DFT results

crystal & case & theory & remark & min E_seg vs. interstitial solute in bulk Ru (E_seg < 0: segregation favored) [eV] \\
\hline
oxygen at the Σ7 (21-30)[0001] symmetric tilt grain boundary in hcp ruthenium & area per solute atom of 0.61 nm² & RPBE & the same calculation in r2SCAN missed its lab check & -1.88 \\